Calculated properties

Within HSE06, W on Hf's site next to interstitial O in monoclinic HfO2 in P21/c (charge -1, spin 1/2, about C1 symmetry, nucleus: O with 1 W at 2.05 Å, 2 Hf at 2.06 to 2.09 Å and 1 O at 2.33 Å, 2.05 Å from the atom with the most spin) is found to have a smallest-magnitude principal value of the ¹⁷O hyperfine tensor of 0.94 MHz, an intermediate-magnitude principal value of the ¹⁷O hyperfine tensor of 4.54 MHz, a largest-magnitude principal value of the ¹⁷O hyperfine tensor of -8.24 MHz and a core contribution to the ¹⁷O Fermi contact term of 0.43 MHz.
Nb on Al's site in alpha-Al2O3 in R-3c (charge +1, spin 1/2, about C1 symmetry, nucleus: O with 3 Al at 1.84 to 2.01 Å and 1 Nb at 1.99 Å, 1.99 Å from the atom with the most spin) was studied in HSE06, where its smallest-magnitude principal value of the ¹⁷O hyperfine tensor equals 5.88 MHz, its intermediate-magnitude principal value of the ¹⁷O hyperfine tensor equals 7.15 MHz, its largest-magnitude principal value of the ¹⁷O hyperfine tensor equals -15.8 MHz and its core contribution to the ¹⁷O Fermi contact term equals 3.79 MHz.